At the r²SCAN level, a neutral vacancy on the La sublattice in LaNi₂O₄ in No. 88 (28-atom supercell) shows an average outward displacement of the defect's nearest neighbors of 0.197 Å and a maximum host-atom displacement of 0.274 Å. At the r2SCAN+D3(BJ) level, a two-dimensional crystal of TaPdNiTe₃ in No. 11 (layer count 1) shows a cleavage energy E_cl of 0.45 J/m^2.